Computed values

crystal	case	functional	remark	core-level Sb 3d5/2 binding energy (from the vacuum level of the adsorbate-free surface, calibrated to one measured line) [eV]
Si(100)-(2×1), with one H on each dimer atom	Sb atom (in C4H10O2Sb; bonded to 2 O, and to Si of the surface) of the adsorbed product of the step Si-H* + Sb(OEt)3 → Si-Sb(OEt)2* + EtOH, coverage 0.85 per nm²	HSE06 ΔSCF on r²SCAN+rVV10 geometries	its lab check passed, but had no case like this; its calibration, in a metal, may not carry over; the product may have lower forms; less sure, as electrons probably drifted into a level that the hole pulls down	533.95